According to transition-state theory on rev-vdW-DF2//r2SCAN+rVV10, the reaction RuO4 → RuO3* + O* at a full inhibitor layer of 1-octanethiol (bound by OctSH → C8H17S* + ½ H2; 5.7 per nm²) on bare (0001) face of ruthenium (1.57 nm² slab cell, gas phase at 10 Pa) (remark: not checked against measurements; from a constrained structure, not a true saddle; the adsorbed precursor is ionized, so this holds only at about one per cell; the inhibitors move aside, over an unknown barrier; the rate leaves out the wait in a deeper state, so may be far too fast; the top may be a constrained point on the way into the layer; with estimated vibrations) has a Arrhenius activation energy of the reaction from the adsorbed state (250 °C) of 1.01 eV and a log10 of the rate constant of the reaction from the adsorbed state in s⁻¹ (250 °C) of 2.3.

At the transition-state theory on HSE06-D3(BJ)//r2SCAN+rVV10 level, the reaction Ru(Et-chd)* + H2 → Ru(H2)* + Et-chd (with the co-reactant's H-H bond parted) on amorphous Ta2O5 with 4.7 OH per nm², carrying the product of Ru(PhEt)(Et-chd) → RuC8H12* + C8H10* (and then C8H10 leaves to the gas) (1.27 nm² slab cell, gas phase at 10 Pa) (remark: not checked against measurements; a barrierless path may exist; a higher saddle may lie on the way; a lower path may exist; includes a rearrangement of the surface; one patch of a glass that a learned potential made; the precursor's own reaction is doubtful; the slab has a lower form) shows a Arrhenius activation energy of the reaction from the adsorbed state (250 °C) of 1.31 eV and a log10 of the rate constant of the reaction from the adsorbed state in s⁻¹ (250 °C) of 0.7.

At the transition-state theory on optB88-vdW//r2SCAN+rVV10 level, the reaction [C6H6N]* + Hf(MeCp)2Me2 → Me* + [C6H6N]Hf(MeCp)2Me (Hf(MeCp)2Me2 = dimethylbis(methylcyclopentadienyl)hafnium) at a full inhibitor layer of aniline (bound by aniline → C6H6N* + ½ H2; 5.4 per nm²) on bare (111) face of copper (1.48 nm² slab cell, gas phase at 10 Pa) (remark: not checked against measurements; a surface atom is drawn up, over an unknown barrier; an inhibitor lifts off the surface, over an unknown barrier; an unconfirmed saddle; with estimated vibrations) shows a Arrhenius activation energy of the reaction from the adsorbed state (250 °C) of 1.51 eV, a log10 of the rate constant of the reaction from the adsorbed state in s⁻¹ (250 °C) of -2.3, a log10 of the reverse rate constant in s⁻¹ (250 °C) of 7.6 and a log10 of the reaction probability per collision (250 °C) of -17.2.

At the transition-state theory on HSE06-D3(BJ)//r2SCAN+rVV10 level, the reaction O-H* + TiI4 → O-TiI3* + HI at a full inhibitor layer of (dimethylamino)trimethylsilane (bound by SiMe3(NMe2) + H* → SiC3H9* + C2H7N; 2.8 per nm²), less one molecule per cell, on amorphous SiO2 with 4.1×10¹⁴ OH/cm² (1.45 nm² slab cell, gas phase at 10 Pa) (remark: not checked against measurements; one patch of a glass that a learned potential made; the slab has a lower form; with estimated vibrations) shows a Arrhenius activation energy of the reaction from the adsorbed state (400 °C) of 0.74 eV, a log10 of the rate constant of the reaction from the adsorbed state in s⁻¹ (400 °C) of 7.4, a log10 of the reverse rate constant in s⁻¹ (400 °C) of 9.5, a log10 of the rate constant of desorption of the gaseous product in s⁻¹ (400 °C) of 12.9 and a log10 of the reaction probability per collision (400 °C) of -4.9.

According to transition-state theory on optB88-vdW//r2SCAN+rVV10, the reaction Hf(OiPr)4 → C12H27HfO4* + H* (by C-H scission, on the surface's metal atoms; Hf(OiPr)4 = tetraisopropoxohafnium) on bare cubic TaN(100), distorted (1.54 nm² slab cell, gas phase at 10 Pa) (remark: r2SCAN+rVV10 missed its lab check on sticking probabilities; a structure isn't fully relaxed; its electronic state is in doubt; the ideal slab's distortion is peculiar to this cell) has a Arrhenius activation energy of the reaction from the adsorbed state (250 °C) of 1.07 eV, a log10 of the rate constant of the reaction from the adsorbed state in s⁻¹ (250 °C) of 2.2, a log10 of the reverse rate constant in s⁻¹ (250 °C) of -3.4 and a log10 of the reaction probability per collision (250 °C) of 0.0.

According to transition-state theory on rev-vdW-DF2//r2SCAN+rVV10, the reaction Ru(chd)(CO)3 → Ru(chd)(CO)2* + CO* (Ru(chd)(CO)3 = tricarbonyl(1,3-cyclohexadiene)ruthenium) at a full inhibitor layer of 3-hexyne (bound by hexyne → C6H9* + ½ H2; 2.8 per nm²), less one molecule per cell, on pristine (100) surface of TiN (1.78 nm² slab cell, gas phase at 10 Pa) (remark: not checked against measurements; from a constrained structure, not a true saddle; with estimated vibrations) has a Arrhenius activation energy of the reaction from the adsorbed state (250 °C) of 1.06 eV, a log10 of the rate constant of the reaction from the adsorbed state in s⁻¹ (250 °C) of 2.9, a log10 of the reverse rate constant in s⁻¹ (250 °C) of 11.2 and a log10 of the forward rate per site in s⁻¹, ignoring the reverse reaction (250 °C) of -5.7.

At the transition-state theory on rev-vdW-DF2//r2SCAN+rVV10 level, the reaction [C4H11O3P]* + Ru(tmm)(CO)3 → [C4H11O3P]Ru(tmm)(CO)2* + CO (Ru(tmm)(CO)3 = tricarbonyl(trimethylenemethane)ruthenium) at a full inhibitor layer of butylphosphonic acid (bound by BuPO3H2 + OH* → PC4H10O3* + H2O; 3.8 per nm²), less one molecule per cell, on disordered RuO2 adlayer on Ru(0001) with surface OH coverage of 3.8 per nm² (model of native RuOx on Ru) (1.57 nm² slab cell, gas phase at 10 Pa) (remark: not checked against measurements; an unconfirmed saddle; its electronic state is in doubt; one patch of a glass that a learned potential made; the reference layer relaxed to a lower form; with estimated vibrations) shows a Arrhenius activation energy of the reaction from the adsorbed state (250 °C) of 1.83 eV, a log10 of the rate constant of the reaction from the adsorbed state in s⁻¹ (250 °C) of -5.2, a log10 of the reverse rate constant in s⁻¹ (250 °C) of 8.3 and a log10 of the reaction probability per collision (250 °C) of -19.0.

According to transition-state theory on r2SCAN+rVV10, the reaction MoF6 → MoF4* + F* + F* at a full inhibitor layer of butanal (bound by butanal → C4H7O* + ½ H2; 5.9 per nm²) on bare (110) face of molybdenum (1.54 nm² slab cell, gas phase at 10 Pa) (remark: not checked against measurements; each molecule is taken to wait as the bound ion; from a constrained structure, not a true saddle; the adsorbed precursor is ionized, so this holds only at about one per cell; the inhibitors move aside, over an unknown barrier; the top may be a constrained point on the way into the layer; with estimated vibrations) has a Arrhenius activation energy of the reaction from the adsorbed state (400 °C) of 1.69 eV, a log10 of the prefactor of the reaction from the adsorbed state in s⁻¹ (400 °C) of 12.2 and a log10 of the rate constant of the reaction from the adsorbed state in s⁻¹ (400 °C) of -0.5.

At the transition-state theory on ωB97M-V//r2SCAN+rVV10 level, the reaction RuH(chd)(CO)2* + H2 → RuH(chd)(CO)(H2)* + CO on Si(100)-(2×1), with one H on each dimer atom, carrying the product of Ru(chd)(CO)3 → Ru(chd)(CO)2* + CO (1.18 nm² slab cell, gas phase at 10 Pa) (remark: not checked against measurements; an unconfirmed saddle; other bonds change too; the saddle may be that of another motion; with estimated vibrations) shows a Arrhenius activation energy of the reaction from the adsorbed state (250 °C) of 1.53 eV, a log10 of the rate constant of the reaction from the adsorbed state in s⁻¹ (250 °C) of -4.9, a log10 of the reverse rate constant in s⁻¹ (250 °C) of 8.8 and a log10 of the reaction probability per collision (250 °C) of -17.4.

According to transition-state theory on optB88-vdW//r2SCAN+rVV10, the reaction Mo(MeCp)(CO)(NO)* + H2 → MoH(MeCp)(CO)(NO)* + H* (with that H on an atom that held the fragment, with further changes of bonds) on amorphous MoO3 with 4.1 OH per nm² (a model of molybdenum's native oxide), carrying the product of Mo(MeCp)(CO)2(NO) → Mo(MeCp)(CO)(NO)* + CO (1.46 nm² slab cell, gas phase at 10 Pa) (remark: not checked against measurements; a spin crossing wasn't calculated; one patch of a glass that a learned potential made; the precursor's own reaction is doubtful) has a Arrhenius activation energy of the reaction from the adsorbed state (250 °C) of 1.04 eV, a log10 of the rate constant of the reaction from the adsorbed state in s⁻¹ (250 °C) of 0.9 and a log10 of the forward rate per site in s⁻¹, ignoring the reverse reaction (250 °C) of -6.9.

According to transition-state theory on ωB97M-V//r2SCAN+rVV10, the reaction Ru(acac)2(CO)2 → RuC12H14O6* (in which the surface's Si-N bond parts; Ru(acac)2(CO)2 = bis(acetylacetonato)dicarbonylruthenium) on a-Si3N4 with 4.3 NH2/nm² and 4.3 NH/nm² (2.33 nm² slab cell, gas phase at 10 Pa) (remark: r2SCAN+rVV10 missed its lab check on sticking probabilities; its edge-sharing tetrahedra may be unusually reactive; one patch of a glass that a learned potential made; the slab has a lower form) has a Arrhenius activation energy of the reaction from the adsorbed state (250 °C) of 1.36 eV, a log10 of the rate constant of the reaction from the adsorbed state in s⁻¹ (250 °C) of -2.1, a log10 of the reverse rate constant in s⁻¹ (250 °C) of 2.1 and a log10 of the forward rate per site in s⁻¹, ignoring the reverse reaction (250 °C) of -7.2.

According to transition-state theory on HSE06-D3(BJ)//r2SCAN+rVV10, the reaction RuEt(CO)2* + H2 → RuH(CO)2* + C2H6 on Cu2O(100) with 5.6 bridging OH per nm² (a model of copper's native oxide), carrying the product of O-H* + RuCpEt(CO)2 → O-RuEt(CO)2* + CpH (1.43 nm² slab cell, gas phase at 10 Pa) (remark: not checked against measurements; a higher saddle may lie on the way; the path was followed in a higher electronic state; the precursor's own reaction is doubtful) has a Arrhenius activation energy of the reaction from the adsorbed state (250 °C) of 1.05 eV, a log10 of the rate constant of the reaction from the adsorbed state in s⁻¹ (250 °C) of 0.3 and a log10 of the reaction probability per collision (250 °C) of -12.6.